First-principles data

Formula  Functional  Closest C(ads)–Ir(surf) contact [Å]  Longest C-H bond length in the adsorbate [Å]  Longest C–C bond in the adsorbed species [Å]  Carbon–oxygen bond length in the adsorbate [Å]
CHCCCHCCO(ads) on Ir(100)  rev-vdW-DF2  2.03  1.10  1.50  1.21